- TiCu3Ga (space group Cmcm): r2SCAN d_NN(Cu–Cu) 2.47 Å, closest Cu–Ga contact distance 2.57 Å, closest Ti–Cu contact distance 2.57 Å